Simulation summary

the aqueous cleavage of the Hf-O bond of Hf(OH)3-OHf(OH)3 (a cluster model of HfO2) by HF, 2 further explicit waters, etchant at 1 mol/L, a path on which the metal first binds the new group / ωB97M-V/SMD//B3LYP-D4 (remark: this method missed its lab check; includes the metal's uptake of water; the metal may hold too few waters; forms with a further bridge, which can be much lower, were left out) / E_elec(RC) rel. to isolated reactants -120.6 kJ mol⁻¹ / electronic energy ΔE of transition state 1 (hydrogen transfer and Hf–F bond formation) referenced to the free reactants -103.7 kJ mol⁻¹ / ΔEel of the intermediate vs. separated reactants (scissile bond intact, new non-aqua ligand on the metal) -198.9 kJ mol⁻¹ / electronic energy ΔE of the second TS (rupture of the Hf–O bond) measured from the separated reactants -138.4 kJ mol⁻¹ / electronic energy ΔE of the product complex referenced to the free reactants -143.3 kJ mol⁻¹
attack of aqueous HF2⁻ that breaks the Si–Si bond of the Si cluster model SiH3-SiH3, explicit solvation by 4 further H2O, 1 mol dm⁻³ etchant, by an associative mechanism / ωB97M-V/SMD//B3LYP-D4 (remark: this method missed its lab check) / E_elec(RC) rel. to isolated reactants -14.4 kJ mol⁻¹ / Eel(TS1, Si-F formation) − Eel(separated reactants) 16.1 kJ mol⁻¹ / ΔEel (separated reactants → INT1 adduct) 13.7 kJ mol⁻¹ / electronic energy of IM2 (bond cleaved, new group attached to the centre) with respect to the isolated reactants 48.9 kJ mol⁻¹ / electronic energy of the third transition state (2 hydrogen transfers) with respect to the isolated reactants 58.6 kJ mol⁻¹ / electronic energy ΔE of the product complex referenced to the free reactants -122.9 kJ mol⁻¹
aqueous H2O2–HCl oxidation of the Ge–H bond of GeH2(SiH3)–H as a molecular model of SiGe, +3 explicit H2O, [preassociated etchant] = 1 M, one-step oxidation / ωB97M-V/SMD//B3LYP-D4 (remark: this method missed its lab check) / E_elec(RC) rel. to isolated reactants -17.2 kJ mol⁻¹ / electronic energy ΔE of the product complex referenced to the free reactants -405.9 kJ mol⁻¹
Ga(OH)2(H2O)-OSi(OH)3 + HF2⁻ reaction in water (Ga–O bond breaking, Ga silicate cluster model), 3 extra explicit H2O, [etchant] = 1 M, incoming ligand coordinates to the metal first / ωB97M-V/SMD//B3LYP-D4 (remark: this method missed its lab check; includes the metal's uptake of water; the metal may hold too few waters; forms with a further bridge, which can be much lower, were left out) / E_elec(RC) rel. to isolated reactants -107.2 kJ mol⁻¹ / third-step (H transfer) transition-state electronic energy relative to the reactants at infinite separation -90.9 kJ mol⁻¹
the aqueous cleavage of the Sn-O bond of Sn(CH3)2(OH)-OSn(OH)2CH3 (a cluster model of a tin-oxo resist) by H3PO4, 3 further explicit waters, etchant at 1 mol/L, a path on which the metal first binds the new group / ωB97M-V/SMD//B3LYP-D4 (remark: this method missed its lab check; includes the metal's uptake of water; the metal may hold too few waters; forms with a further bridge, which can be much lower, were left out) / E_elec(RC) rel. to isolated reactants -119.8 kJ mol⁻¹ / electronic energy of the first transition state relative to the separated reactants (Sn-O forms and Sn-O breaks) -97.5 kJ/mol / ΔEel of the intermediate vs. separated reactants (scissile bond intact, new non-aqua ligand on the metal) -130.3 kJ mol⁻¹ / electronic energy ΔE of the product complex referenced to the free reactants -128.6 kJ mol⁻¹
Si–C bond cleavage by aqueous F⁻ in the low-k organosilicate cluster model SiF3-CH3, etchant 1 mol dm⁻³, 1 additional explicit solvent water, associative mechanism / ωB97M-V/SMD//B3LYP-D4 (remark: this method missed its lab check; with so few waters the separated reactants lie too high, so the etchant seems too reactive) / E_elec(RC) rel. to isolated reactants -9.9 kJ mol⁻¹
aqueous cleavage of the Zn-O bond of Zn(OH)(H2O)2-OZn(OH)(H2O)2 (a cluster model of an oxide of In, Ga, Zn or Sn, such as IGZO or ITO) by two HF, pathway with the new ligand coordinating to the metal first, 3 additional explicit waters, preformed etchant complex at 1 mol/L / ωB97M-V/SMD//B3LYP-D4 (remark: this method missed its lab check; includes the metal's uptake of water; the metal may hold too few waters; forms with a further bridge, which can be much lower, were left out) / E_elec(RC) rel. to isolated reactants -155.7 kJ mol⁻¹ / electronic energy of the second transition state (formation of the Zn–F bond) with respect to the isolated reactants -143.7 kJ mol⁻¹ / Eel(INT2) − Eel(separated reactants) with the bond intact and a new non-H2O ligand on the metal -165.0 kJ mol⁻¹ / third-step (H transfer) transition-state electronic energy relative to the reactants at infinite separation -118.9 kJ mol⁻¹
the aqueous cleavage of the Si-N bond of SiF3-NHSi(CH3)3 (a cluster model of SiCN) by OH⁻, 3 further explicit waters, etchant at 1 mol/L, associative path / ωB97M-V/SMD//B3LYP-D4 (remark: this method missed its lab check) / E_elec(RC) rel. to isolated reactants -42.7 kJ mol⁻¹ / electronic energy ΔE of transition state 1 (hydrogen transfer and Si–O bond formation) referenced to the free reactants -32.9 kJ mol⁻¹ / ΔEel (separated reactants → INT1 adduct) -146.5 kJ mol⁻¹ / relative electronic energy of TS2 (H transfer, separated reactants as zero) -85.8 kJ mol⁻¹ / ΔEel(separated reactants → adduct IM2) -98.0 kJ mol⁻¹ / third-step (H transfer) transition-state electronic energy relative to the reactants at infinite separation -92.5 kJ mol⁻¹
the aqueous cleavage of the Sn-O bond of Sn(CH3)2(OH)-OSn(OH)2CH3 (a cluster model of a tin-oxo resist) by OH⁻, 3 further explicit waters, etchant at 1 mol/L, hydrolysis / ωB97M-V/SMD//B3LYP-D4 (remark: this method missed its lab check; includes the metal's uptake of water; the metal may hold too few waters; forms with a further bridge, which can be much lower, were left out) / E_elec(RC) rel. to isolated reactants -119.0 kJ mol⁻¹ / electronic energy ΔE of the product complex referenced to the free reactants -106.7 kJ mol⁻¹
Ti–O bond cleavage in Ti(OH)3-OTi(OH)3 (a cluster model of TiO2) by OH⁻ in aqueous solution, microsolvated by 4 additional H2O, c(etchant) = 1 mol/L, bond hydrolysis / ωB97M-V/SMD//B3LYP-D4 (remark: this method missed its lab check; includes the metal's uptake of water; the metal may hold too few waters; forms with a further bridge, which can be much lower, were left out) / E_elec(RC) rel. to isolated reactants -138.5 kJ mol⁻¹ / ZPE-uncorrected electronic energy of the Ti–O scission saddle point relative to the separated-reactant limit -95.5 kJ mol⁻¹ / electronic energy ΔE of the product complex referenced to the free reactants -109.3 kJ mol⁻¹
SiH(GeH3)(OH)-H + HO2⁻ reaction (Si-H oxidation in water, cluster model of SiGe), stepwise oxidation mechanism, 3 additional explicit waters, etchant concentration 1 mol/L / ωB97M-V/SMD//B3LYP-D4 (remark: this method missed its lab check) / E_elec(RC) rel. to isolated reactants -66.3 kJ mol⁻¹ / Eel(TS1, Si-O formation) − Eel(separated reactants) -39.9 kJ mol⁻¹ / E_elec rel. to isolated reactants (INT, adduct) -67.3 kJ mol⁻¹ / electronic energy ΔE of the product complex referenced to the free reactants -515.3 kJ mol⁻¹